At the rev-vdW-DF2 level, Si3H8 on Si-terminated NbSi2(10-12) with 9.1 Cl atoms per nm² preadsorbed (in-plane cell area 1.53 nm²) (remark: the layer has a lower arrangement that the search missed; the search may have missed a lower arrangement of the layer; may include a further rebuilding of the surface; a rough estimate, and no saddle) shows an energy barrier for the molecule to penetrate the adlayer, relative to the gas phase of 1.25 eV.

At the G0W0@ωB97X-D3(BJ)//ωB97X-D3(BJ) level, gaseous SiF (name: fluorosilylidyne radical) (remark: not checked against measurements) shows a binding energy of the occupied level numbered 1 from the HOMO, degenerate sets counted once of 7.5 eV, a binding energy of the occupied level numbered 2 from the HOMO, degenerate sets counted once of 12.1 eV, a binding energy of the occupied level numbered 3 from the HOMO, degenerate sets counted once of 13.2 eV, a binding energy of the occupied level numbered 4 from the HOMO, degenerate sets counted once of 16.0 eV, a binding energy of the occupied level numbered 5 from the HOMO, degenerate sets counted once of 16.3 eV and a binding energy of the occupied level numbered 6 from the HOMO, degenerate sets counted once of 18.6 eV.

At the LAK ΔSCF on r2SCAN geometries level, an In atom (with a share of the trapped electrons; neighbours O at 2.09, 2.15, 2.22 and 2.27 Å; nearest metal Zn at 2.61 Å; 2.78 Å from the defect) at interstitial H (charge -1; as a hydroxyl; nearest metals Zn at 2.3 Å, Zn at 2.5 Å, Zn at 2.5 Å, Zn at 2.5 Å and In at 2.8 Å) in amorphous In-Zn oxide (In:Zn = 1:5) (remark: not checked against measurements; a learned potential made the glass; it may ionize in a larger cell; metals trap two of the electrons, and in HSE06 such forms are almost never as stable as charge +1; includes a lasting rearrangement of the glass; without the cell's charged background, about 0.2 eV higher per unit of positive charge) shows a ΔEB(In 3d) with respect to the pristine-film In average of -0.81 eV.

At the RPBE ΔSCF on r2SCAN+rVV10 geometries level, a surface Si atom (bonded to 4 Ti, and to Si of the adsorbate; 0.1 Å above the adsorbate-free surface's top heavy atom) beside reacted SiMe3(OMe) (split into C3H9Si (on Si and Ti) and CH3O (on Ti)) on bare C54-phase TiSi2(001) (0.64 nm⁻² coverage) (remark: its lab check passed, but had no case like this; the thin slab distorts; the surface is metastable, as it has a lower form; other products may be lower) shows a Si 2p3/2 core-level binding energy (CLBE, Fermi-level reference, aligned to one measured peak) of 99.24 eV and a ΔBE(Si 2p3/2) vs. the substrate peak of 0.16 eV.

According to r2SCAN+rVV10, the reaction 1/2 N2(g) → N(surface) on bare InP(110) following nitrogen adsorption, 2.7 × 10¹⁴ cm⁻² N added (surface area of 1.47 nm² per cell) (remark: this method missed its lab check on metals; a rebuilt layer, which a real surface needn't reach) has an integral reaction energy at this coverage, averaged from zero coverage of 0.06 eV and a coverage-averaged reaction energy, 1.4 nm⁻² → this coverage of -0.48 eV.

At the r2SCAN+rVV10//rev-vdW-DF2 level, SiH3N(CH3)2* → N(CH3)2* + SiH3* on Si-precovered (14.4 nm⁻²) Ru/Si-terminated CsCl-type RuSi(110) (in-plane cell area 0.97 nm²) (remark: the same calculation in rev-vdW-DF2 missed its lab check on clean surfaces' barriers) shows a reaction barrier measured from the adsorbed reactant of 0.50 eV and an apparent activation barrier, referenced to the gas-phase reactant of -0.21 eV.

According to RPBE//r2SCAN+rVV10, the reaction SiCl3* → SiCl2* + Cl* (further dissociation; following Si2Cl6 → SiCl3* + SiCl3*; the grafted Si is bonded to no atom of the surface; SiCl3 = trichlorosilyl) on bare TiN(100) (1.16 nm² cell) (remark: not checked against measurements; its electronic state is in doubt) has a ΔE_rxn of 0.44 eV.

At the r2SCAN + defect scattering theory level, interstitial C next to a vacancy of Li in LiAl (Fd-3m) (remark: not checked against measurements; only metastable, as the same atoms are lower as a pair; another form has nearly the same energy) shows a Δρ0/c in the dilute limit of 193 μΩ cm per at.%.

At the transition-state theory on RPBE//r2SCAN+rVV10 level, the reaction O-Sn(NMe2)3* + H2 → O-SnH(NMe2)2* + HNMe2 (co-reactant's ligand exchange; following O-H* + Sn(NMe2)4 → O-Sn(NMe2)3* + HNMe2; the grafted Sn is bonded to one O of the surface) on α-cristobalite SiO2(101) slab with 4.9 single Si–OH groups per square nanometer of surface (in-plane supercell area of 1.63 nm²) (remark: r2SCAN+rVV10 missed its lab check on barriers) shows a log10 of the number of barrier crossings per second per free site from the gas at 1 Torr and 100 °C of -10.8, a log10 of the number of barrier crossings per second per free site from the gas at 1 Torr and 200 °C of -7.7, a log10 of the number of barrier crossings per second per free site from the gas at 1 Torr and 300 °C of -5.7 and a log10 of the number of barrier crossings per second per free site from the gas at 1 Torr and 400 °C of -4.3.

At the r2SCAN+rVV10 on rev-vdW-DF2 geometries level, an ordered monolayer of the phosphonic acid C6H7O3P (R-PO(OH)2 → RPO3H* + ½ H2, R = phenyl) on Re(0001) (clean surface) (remark: not checked against measurements; a small difference, which magnifies errors) shows a reaction energy ΔEr per molecule inserted into the monolayer (from 3.81 to 4.36 molecules/nm², negative if downhill) of -3.4 eV and a reaction energy ΔEr per molecule inserted into the monolayer (from 4.36 to 5.08 molecules/nm², negative if downhill) of -3.7 eV.

According to RPBE, Mg-for-Mo substitution at the CSL interface of tetragonal MoSi2(110) and TiN(111) (Ti-terminated) (0.71 nm² of interface per solute atom, surface cell ratio 4:9, relative rotation 0.1°, residual TiN strain 0.9% / 0.6%) (remark: the same calculation in r2SCAN missed its lab check; an idealized interface, with no sites tried inside the TiN; the conductor would break within itself first) has a change in Griffith work of interfacial separation per solute atom (Rice-Wang, negative if embrittling), solute on the MoSi2 fracture surface of -1.51 eV.

At the HSE06 level, Ir on Mo's site in 2H-MoSe2 (P63/mmc) (remark: this charge state isn't settled) shows a nearest-neighbour Ir–Se distance, charge state -2 of 2.39 Å and an off-center distance of the Ir dopant, charge state -2 of 0.68 Å.

According to rev-vdW-DF2, a SiHCH2CHCH2 surface species on NiSi(010) with Ni and Si in the outermost layer (axis lengths b < a < c) (remark: this method missed its lab check) has a formation energy (gas-phase references: CH4, SiH4, H2) of 0.74 eV.

At the HSE06 on r2SCAN geometries level, a Zn atom (bonded to 4 O; 2.99 Å from the defect) at an O vacancy with one H 4.0 Å away (charge -1; as H on metal; the missing O was bonded to 2 In and 1 Ga; the metals nearest to the vacant site are Zn at 1.7 Å, In at 2.0 Å, In at 2.5 Å, Zn at 3.0 Å and Ga at 3.5 Å) in InGaZnO4 (amorphous, quench rate = 270 K/ps) (remark: such values missed their lab check; a learned potential made the glass; it may ionize in a larger cell; metals trap two of the electrons, and in HSE06 such forms are almost never as stable as charge +1) shows a C_Q(⁶⁷Zn) of 23.6 MHz.

According to G0W0@ωB97X-D3(BJ)//ωB97X-D3(BJ), gaseous Ru(Me-amd)2(CO) (name: carbonylbis(N,N'-dimethylacetamidinato)ruthenium) (remark: not checked against measurements) has a binding energy of the occupied level numbered 7 from the HOMO, degenerate sets counted once of 10.2 eV, a binding energy of the occupied level numbered 8 from the HOMO, degenerate sets counted once of 10.7 eV, a binding energy of the occupied level numbered 9 from the HOMO, degenerate sets counted once of 11.5 eV, a binding energy of the occupied level numbered 10 from the HOMO, degenerate sets counted once of 11.7 eV, a binding energy of the occupied level numbered 11 from the HOMO, degenerate sets counted once of 11.8 eV and a binding energy of the occupied level numbered 12 from the HOMO, degenerate sets counted once of 13.4 eV.

At the transition-state theory on PBEsol level, an isolated Pd adatom at the A step of stepped Ti(0001) (square microfacet) (remark: the same calculation in r2SCAN+rVV10 missed its lab check on barriers; the program warned about an electronic state; the prefactor is assumed, and may be tenfold off) shows a step-down rate per path via exchange with a step-edge atom at 25 °C of 12000 s⁻¹, a step-down rate per path via exchange with a step-edge atom at 100 °C of 550000 s⁻¹, a step-down rate per path via exchange with a step-edge atom at 250 °C of 4.3e+07 s⁻¹ and a step-down rate per path via exchange with a step-edge atom at 400 °C of 4.8e+08 s⁻¹.

According to HSE06 + one-dimensional multiphonon theory, the B-Pt pair (B_Si–Pt_Si) in c-silicon (net spin moment: 1 μB for charge 0, 0 μB for charge -1) (remark: from an extrapolated curve; other routes probably dominate; such values missed their lab check badly, and real capture can be far faster) has a σn (direct multiphonon, 300 K, q = 0) of 4.8e-19 cm², a σn (direct multiphonon, 150 K, q = 0) of 3.4e-20 cm², a σn (direct multiphonon, 450 K, q = 0) of 2.5e-18 cm², a direct multiphonon rate coefficient for electron capture at T = 300 K into the defect with initial charge q = 0 of 9.9e-12 cm³/s and a local Arrhenius activation energy of the electron-capture cross-section σn at about 300 K, trap charge 0 before capture of 0.11 eV.

At the r2SCAN+rVV10 on rescaled rev-vdW-DF2 geometries level, W_Al in NiAl(100) (Al-terminated, top-plane site) (remark: the same calculation in rev-vdW-DF2 missed its lab check on pure metals) shows an E_seg (vs. equivalent site 5.7 Å deep, negative when this site is preferred) of 0.20 eV.

According to r2SCAN, interstitial O near a-SiO2 on a-InGaZnO4, model 2 (6.3 Å into the amorphous InGaZnO4 from interface 2, bonded to 1 Ga + 1 In + 1 Zn at charge +2, bonded to 1 Ga + 1 In + 1 Zn at charge -2) (remark: one site in one model; a metastable level in HSE06; the glass itself may hold the carrier; the defect moves or rebonds away from this site; not converged with the cell's size; its depth differs with its charge; the same calculation in HSE06 missed its lab check) has an ε(-1/-2) − E_VBM, a-InGaZnO4 of 0.77 eV.

At the r2SCAN+rVV10 on rev-vdW-DF2 geometries level, an ordered monolayer of the amine C4H11N (R-NH2 → RNH2*, R = butyl) on bare θ-TaN(0001), Ta termination (5.38 molecules per square nanometre, with 2 in the computational cell) (remark: this kind of calculation missed its lab check; such changes were mostly too negative) shows a ΔΦ of -3.35 eV.

According to LAK on r2SCAN geometries, a Zn atom (bonded to 4 O; 2.82 Å from the defect) at interstitial H (charge -1; as a hydroxyl; nearest metals Zn at 2.4 Å, Zn at 2.5 Å, Zn at 2.8 Å, Zn at 2.8 Å and Zn at 2.8 Å) in amorphous indium zinc oxide with an atomic In:Zn ratio of 1:1 (remark: such values missed their lab check; a learned potential made the glass; it may ionize in a larger cell; metals trap two of the electrons, and in HSE06 such forms are almost never as stable as charge +1) has a C_Q(⁶⁷Zn) of 26.5 MHz.

According to PBEsol, polar orthorhombic (Pca21) ZrO2 with La on 3.12% of the cation sites and Cl on 1.56% of the anion sites (stress-free, one quasi-random Zr31LaO63Cl cell, uniform polarization reversal through the tetragonal structure) (remark: the same calculation in r2SCAN+rVV10 missed its lab check; real films switch at far lower fields) has an Ec,int from the path's maximum slope, forward direction of 11.5 MV/cm and an intrinsic Ec from the steepest slope of the path (backward) of 11.0 MV/cm.

At the rev-vdW-DF2 level, a bilayer of HfSSe (S-Hf-Se from the bottom) on HfSe2 in AbC AcB stacking (sites lettered from the bottom, anions in capitals, strained to a common lattice) (remark: not checked against measurements) shows an energy of the valence band top measured from the vacuum level above of -5.561 eV and a conduction band edge with respect to the vacuum level above the slab of -5.213 eV.

At the PBEsol on r2SCAN geometries level, Ir migration by the vacancy mechanism in Ti2AlN (P63/mmc) (on Al's site, paired with a vacancy of Al) (remark: not checked against measurements) shows a solute–vacancy binding enthalpy at 0 K (positive when the pair is bound) of 0.02 eV.

According to B3LYP-D4/C-PCM, the first transition state in the aqueous oxidation of the Si-Si bond of SiF-Si at a corner of a ten-atom cage cut from silicon and capped with H, as on a (111) face (a cluster model of silicon) by H2O2 with HCl (3 further explicit waters, etchant at 1 mol/L, its parts already together, multistep oxidation; at this point: Si-O forms and H transfer) has a Si–Si_LG distance (LG: leaving group) of 2.369 Å, an imaginary-mode frequency νi (magnitude) of 227 cm⁻¹, a Si-O distance (forming bond) of 2.005 Å and a bond angle between the attacking and departing groups of 84 degrees.

According to HISS + one-dimensional multiphonon theory with HSE06 coupling, Ir on Al's site in wurtzite AlN (P63mc) (net spin 2 μB at charge -2 and 1 μB at charge -3, in a metastable form at charge -3) (remark: the carrier changes its orbital on the way; from an extrapolated curve; depends on where the coupling is taken; such values missed their lab check badly, and real capture can be far faster) has a σn (direct multiphonon, 300 K, q = -2) of 1.2e-18 cm².

At the r2SCAN level, Cl substituting for Si at the coincidence interface of C54 TiSi2(001) with N-terminated wurtzite AlN(000-1) (one solute atom per 0.79 nm², matched at 4:9 surface cells, rotated by 0.1°, AlN strained by 2.5% and 1.9%, with a the shortest axis and c the longest) (remark: this method missed its lab check; an idealized interface, with no sites tried inside the AlN; may depend strongly on the coverage; the conductor would break within itself first; the fracture surfaces are metastable) shows a change in Griffith work of interfacial separation per solute atom (Rice-Wang, negative if embrittling), solute on the TiSi2 fracture surface of -2.73 eV and a change in Griffith work of interfacial separation due to the solute, per unit area, solute on the TiSi2 free surface after cleavage of -0.56 J/m2.

According to HSE06, the Cl-Si pair (Cl_O–Si_Zr) in monoclinic zirconia (net charge 0, electron spin 1/2, host O site with 3 bonds to Zr averaging 2.09 Å, symmetry close to C1) (remark: this charge is never the stable one) has a N↑ − N↓ summed over all Cl atoms of 0.01 electrons, a N↑ − N↓ summed over all O atoms of 0.29 electrons, a N↑ − N↓ summed over all Si atoms of 0.00 electrons and a N↑ − N↓ summed over all Zr atoms of 0.70 electrons.

At the r2SCAN+rVV10 level, a polar Pca2_1 Hf0.5Zr0.5O2(001) slab between the Ti faces of two TiN(111) electrodes shorted together (8 cation planes thick, ordered alloy, rock-salt TiN strained to fit the film, abrupt single-domain model, polarization counted from cubic fluorite, with Al in place of the metal of the electrode's first plane at its top interface, polarized away from the top interface, at the interface that the polarization points away from) (remark: not checked against measurements; the film became distorted at an interface) shows an O(film)–Al(electrode) contacts per unit interface area of 17.7 per nm², a shortest O(film)–Al(electrode) distance of 1.82 Å, an average contact length d_avg from oxygen in the film to aluminum in the electrode of 1.96 Å, a Zr(film)–Al(electrode) contacts per unit interface area of 10.1 per nm², a shortest Zr(film)–Al(electrode) distance of 2.89 Å and an average contact length d_avg from zirconium in the film to aluminum in the electrode of 3.18 Å.

At the binary-encounter-Bethe (BEB) theory on G0W0 levels//ωB97X-D3(BJ) level, gaseous Zr(OMe)3(SMe) (name: (methanethiolato)trimethoxozirconium) (remark: not checked against measurements) shows a total ionization cross section at an incident electron energy of 70 eV of 26.9 Å², a total ionization cross section at an incident electron energy of 100 eV of 26.3 Å², a total ionization cross section at an incident electron energy of 200 eV of 21.0 Å², a total ionization cross section at an incident electron energy of 500 eV of 12.4 Å² and a total ionization cross section at an incident electron energy of 1000 eV of 7.55 Å².

At the r2SCAN+rVV10 with HSE06 band edges level, an O interstitial (O_i) in As1 Ge1 Se1 (Pnna) (remark: a lower state may be missing; the guest may have taken a host atom's site) shows a trap level Et − Ev (2+/0) of 0.31 eV and a trap depth Ec − Et (2+/0) of 1.96 eV.

According to r2SCAN+rVV10, SiHCl3 on an otherwise clean Pd(111) surface (adsorbed as the whole molecule, 0.95 per square nanometre) (remark: at best metastable, as a reacted form is lower in r2SCAN+rVV10) has a surface distortion energy of 0.01 eV, an adsorbate strain energy (distortion/interaction analysis) of 0.00 eV, a ΔE_int of the deformed adsorbate and slab of -0.86 eV, a nonlocal dispersion contribution to the adsorption energy of -0.49 eV, a ΔZPE of adsorption of 0.01 eV and a harmonic wavenumber of the highest-frequency adsorbate mode of 2300 cm⁻¹.